DFT results

compound; space group; functional; energy separation between the two highest valence bands [eV]
monoclinic PdAs₂F₈; #12; r2SCAN+rVV10; 0.41